crystal & case & functional & remark & result \\
\hline
perfect crystal of fcc Cu & tension normal to (210) at 0 K, lateral lattice fixed, no shear, smallest cell so no slip is possible, tensile stress positive & RPBE & - & normal stress (at 32.25% strain) 17.2 GPa; normal stress (at 33% strain) 17.2 GPa; normal stress (at 36% strain) 17.1 GPa; normal stress (at 39% strain) 17.0 GPa \\
Σ3 (111)[1-10] symmetric tilt grain boundary in bcc W & 0 K tensile test along the boundary normal without Poisson contraction, 30-site bicrystal, smallest width 4.5 Å, boundary separation 14 Å, cutoff energy 450 eV, strain referenced to the pristine bicrystal length, tensile positive & DFT-r2SCAN & - & normal stress (at 18% strain) 42.6 GPa; normal stress (at 21% strain) 45.3 GPa; normal stress (at 22.5% strain) 46.2 GPa; normal stress (at 23.25% strain) 46.6 GPa \\
Σ5 (310)[001] symmetric tilt grain boundary in bcc Mo & 0 K tensile test along the boundary normal without Poisson contraction, 52-site bicrystal, smallest width 5.2 Å, boundary separation 13 Å, cutoff energy 450 eV, strain referenced to the pristine bicrystal length, tensile positive & DFT-r2SCAN & - & normal stress (at 0% strain) -0.1 GPa; normal stress (at 3% strain) 11.1 GPa; normal stress (at 6% strain) 20.1 GPa; normal stress (at 9% strain) 26.9 GPa; normal stress (at 10.5% strain) 29.7 GPa; normal stress (at 11.25% strain) 30.9 GPa \\
fcc Al Σ5(210)[001] symmetric tilt grain boundary with substitutional Ga & 1 Ga/(0.18 nm² GB), tension ⊥ GB, T = 0 K, fixed lateral cell, 32-site bicrystal, min. width 4.0 Å, GB–GB distance 15 Å, ε vs. clean bicrystal length, tension > 0 & DFT-r2SCAN & - & normal stress (at 0% strain) 0.3 GPa; normal stress (at 3% strain) 3.6 GPa; normal stress (at 6% strain) 6.2 GPa; normal stress (at 9% strain) 8.0 GPa; normal stress (at 9.75% strain) 8.3 GPa; normal stress (at 10.5% strain) 5.7 GPa \\
fcc Ag Σ5(310)[001] symmetric tilt grain boundary with substitutional Ga & 1 Ga/(0.27 nm² GB), tension ⊥ GB, T = 0 K, fixed lateral cell, 40-site bicrystal, min. width 4.1 Å, GB–GB distance 13 Å, ε vs. clean bicrystal length, tension > 0 & DFT-r2SCAN & - & normal stress (at 0% strain) 1.0 GPa; normal stress (at 3% strain) 3.9 GPa; normal stress (at 6% strain) 6.2 GPa; normal stress (at 9% strain) 8.1 GPa; normal stress (at 12% strain) 9.5 GPa; normal stress (at 13.5% strain) 9.9 GPa \\
Σ5 (210)[001] symmetric tilt grain boundary in fcc Ir & 0 K tensile test along the boundary normal without Poisson contraction, 30-site bicrystal, smallest width 3.9 Å, boundary separation 13 Å, cutoff energy 450 eV, strain referenced to the pristine bicrystal length, tensile positive & RPBE & - & normal stress (at 0% strain) 0.1 GPa; normal stress (at 3% strain) 13.8 GPa; normal stress (at 6% strain) 23.1 GPa \\
Σ3 (111)[1-10] symmetric tilt grain boundary in fcc Rh & 0 K tensile test along the boundary normal without Poisson contraction, 12-site bicrystal, smallest width 2.7 Å, boundary separation 13 Å, cutoff energy 450 eV, strain referenced to the pristine bicrystal length, tensile positive & DFT-PBEsol & - & normal stress (at 0% strain) 0.2 GPa; normal stress (at 3% strain) 15.0 GPa; normal stress (at 6% strain) 25.9 GPa; normal stress (at 9% strain) 33.6 GPa; normal stress (at 12% strain) 38.8 GPa; normal stress (at 15% strain) 42.0 GPa \\
Σ3 (111)[1-10] symmetric tilt grain boundary in CsCl-type NiAl & 0 K tensile test along the boundary normal without Poisson contraction, 32-site bicrystal, smallest width 4.0 Å, boundary separation 14 Å, cutoff energy 450 eV, strain referenced to the pristine bicrystal length, tensile positive & RPBE & not fully relaxed & normal stress (at 18.75% strain) 13.9 GPa; normal stress (at 19.5% strain) 14.3 GPa; normal stress (at 21% strain) 14.1 GPa \\
perfect crystal of C11b WSi2 & tension normal to (101) at 0 K, lateral lattice fixed, no shear, smallest cell so no slip is possible, tensile stress positive & DFT-r2SCAN & - & normal stress (at 18% strain) 44.0 GPa; normal stress (at 21% strain) 45.2 GPa; normal stress (at 24% strain) 45.6 GPa; normal stress (at 24.75% strain) 45.5 GPa; normal stress (at 25.5% strain) 45.3 GPa; normal stress (at 27% strain) 44.7 GPa \\
Σ7 (321)[-111] symmetric tilt grain boundary in fcc Au & 0 K tensile test along the boundary normal without Poisson contraction, 44-site bicrystal, smallest width 5.1 Å, boundary separation 12 Å, cutoff energy 450 eV, strain referenced to the pristine bicrystal length, tensile positive & DFT-PBEsol & - & normal stress (at 0% strain) 0.0 GPa; normal stress (at 3% strain) 5.0 GPa; normal stress (at 6% strain) 8.6 GPa; normal stress (at 9% strain) 11.0 GPa; normal stress (at 12% strain) 12.2 GPa; normal stress (at 15% strain) 12.6 GPa \\
perfect crystal of hcp Ru & tension normal to (10-12) at 0 K, lateral lattice fixed, no shear, smallest cell so no slip is possible, tensile stress positive & DFT-PBEsol & - & normal stress (at 0% strain) -0.2 GPa; normal stress (at 3% strain) 16.9 GPa; normal stress (at 6% strain) 29.6 GPa; normal stress (at 9% strain) 38.1 GPa; normal stress (at 12% strain) 42.4 GPa; normal stress (at 13.5% strain) 42.8 GPa \\
Σ3 (111)[1-10] symmetric tilt grain boundary in CsCl-type IrAl & 0 K tensile test along the boundary normal without Poisson contraction, 32-site bicrystal, smallest width 4.2 Å, boundary separation 14 Å, cutoff energy 450 eV, strain referenced to the pristine bicrystal length, tensile positive & DFT-PBEsol & - & normal stress (at 16.5% strain) 29.8 GPa \\